{"compound": "adsorbate-free monoclinic ZrO₂(-111) surface", "system": "ordered monolayer of the carboxylic acid C5H10O2 (R-COOH → RCOO* + H*, R = butyl, H* on a surface anion)", "method": "BEEF-vdW on rev-vdW-DF2 geometries", "remark": "this kind of calculation missed its lab check", "packing density with the lower energy per molecule (2.25 vs. 4.51) [molecules/nm²]": 2.25}